First-principles data

When Hf3NbCN2 in Imm2 is calculated with MS-B86bl (remark: doubtful: it includes the strain energy of another functional's geometry), the E_form is -1.10 eV per atom.
When Rb2NaNF6 in Fm-3m (cell parameters taken from Cs2NaNF6) is calculated with r2SCAN+D3(BJ) (remark: doubtful), the directionally averaged hole effective mass (harmonic mean) is 7.175 mₑ.